Task: estimate the CCSD(T)//ωB97X-D3(BJ) result for the reaction SiHClBr(g) + e⁻ → SiClBr(g) + H⁻(g) (remark: not checked against measurements).
Answer: reaction threshold energy from thermochemistry at 0 K 1.28 eV

Task: estimate the DFT-PBEsol result for wurtzite-type AlN with scandium substituted on 27.1% of the cation sites ((0001) growth plane, -1% biaxial strain, one quasi-random Al35Sc13N48 simulation cell, free of domain walls) (remark: not checked against measurements).
Answer: e33 piezoelectric coefficient 2.02 C/m², e31 piezoelectric coefficient -0.76 C/m², e15 piezoelectric coefficient -0.35 C/m² and thin-film piezoelectric stress constant e31,f (clamped) -1.84 C/m²

Task: estimate the scalar-relativistic MP2 result for the isolated neutral Te–La diatomic system (lowest state found, E(AB) − E(A) − E(B)) (remark: not checked against measurements).
Answer: interaction energy ΔE_int at 0.9 Å 509.0 eV, interaction energy ΔE_int at 1 Å 332.7 eV, interaction energy ΔE_int at 1.1 Å 225.0 eV, interaction energy ΔE_int at 1.2 Å 156.3 eV, interaction energy ΔE_int at 1.3 Å 109.7 eV and interaction energy ΔE_int at 1.4 Å 76.99 eV

Q: What does PBEsol ΔSCF on r²SCAN+rVV10 geometries give for an O atom (bonded to H and C, and to Si of the surface) of intact adsorbed iPrOH on clean (010)-oriented NiSi surface (Pnma convention, b shorter than a and c) (adsorbate coverage of 0.89 per nm²) (remark: not checked against measurements; the thin slab distorts; the surface is metastable, as it has a lower form)?
A: The core-level O 1s binding-energy shift (relative to O bonded to H and C in gaseous iPrOH, after adding the adsorbate-free surface's work function) is 0.00 eV.